DFT results

At the PBEsol level, the (100) face of IrFe7 in I4/mmm, No. 139 (10.1 Å film) shows an E_surf of 2.81 J/m2.
At the HSE06 level, the (010) face of IrP2 in P21/c, No. 14 (11.6 Å film) (remark: doubtful: it includes the strain energy of another functional's geometry) shows an E_surf of 1.96 J/m2.
At the MACE-MPA-0 (machine-learned potential) level, the (110) surface of ZrFeRhGa in F-43m (4.3 Å film) shows an E_surf of 1.56 J/m2.
According to r2SCAN, the (001) surface of BaAgI3 in C2/m (5.1 Å film) has an E_surf of 0.11 J/m2.
At the HSE06 level, the (100) face of ordered Sb2Se1.5Te1.5 in Immm, No. 71 (8.5 Å film) (remark: doubtful: it includes the strain energy of another functional's geometry) shows an E_surf of 0.18 J/m2.
At the r²SCAN+SOC level, the (100) face of PtTa5 in C2/m, No. 12 (9.6 Å film) (remark: doubtful: it includes the strain energy of another functional's geometry) shows an E_surf of 3.60 J/m2.
According to HSE06, the (001) surface of La2PtN2 in I4/mmm (12.6 Å film) (remark: doubtful: it includes the strain energy of another functional's geometry) has an E_surf of 1.42 J/m2.
At the r2SCAN level, the (10-11) surface of hcp Al in P63/mmc (10.9 Å film) shows an E_surf of 0.98 J/m2. As measured, Al (Fm-3m) has a mean surface energy of 1.14 J/m² (in ultra high vacuum or helium).
At the PBEsol level, the (010) face of Al5NiPtBa in Imm2, No. 44 (14.4 Å film) shows an E_surf of 1.34 J/m2.
According to rMS-RPBEl, the (001) face of SnPt4 in Imma, No. 74 (22.0 Å film) (remark: doubtful: it includes the strain energy of another functional's geometry) has an E_surf of 1.70 J/m2.
According to Stillinger-Weber (force field), the (100) surface of Cd5STe4 in Imm2 (9.0 Å film) has an E_surf of 0.62 J/m2.
At the HSE06 level, the (100) face of GaZnMg in C2/m, No. 12 (11.3 Å film) (remark: doubtful: it includes the strain energy of another functional's geometry) shows an E_surf of 0.82 J/m2.
At the r²SCAN+SOC level, the (100) surface of HfNbSn in I4/mmm (4.0 Å film) (remark: doubtful: it includes the strain energy of another functional's geometry) shows an E_surf of 1.97 J/m2.
At the PBEsol level, the (010) face of RbCl2F in Cm, No. 8 (11.5 Å film) shows an E_surf of 0.11 J/m2.
According to r2SCAN, the (110) face of Ni3Co2 in I4/mmm, No. 139 (3.4 Å film) (remark: doubtful: it includes the strain energy of another functional's geometry) has an E_surf of 2.49 J/m2.
According to r²SCAN+D3(BJ), the (100) face of TaAsO5 in P4/n, No. 85 (6.6 Å film) has an E_surf of 1.20 J/m2.